Calculated properties

Pd2S (#122) by r2SCAN+rVV10 -> density 8.27 g/cm³, energy above competing phases 163 meV/atom, cohesive energy 4.17 eV/atom, states at Fermi level 0.49 per eV per atom
Lu2RuO5 (P21/c) by r2SCAN -> density 9.30 g/cm³, energy above competing phases 100 meV/atom, cohesive energy 6.42 eV/atom
Bi5Ga2Ge3 (#1) by r2SCAN+rVV10 -> density 8.08 g/cm³, energy above competing phases 45 meV/atom, cohesive energy 3.05 eV/atom, states at Fermi level 0.13 per eV per atom
NScZr (#8) by r2SCAN -> density 5.37 g/cm³, energy above competing phases 21 meV/atom, cohesive energy 6.28 eV/atom, states at Fermi level 0.37 per eV per atom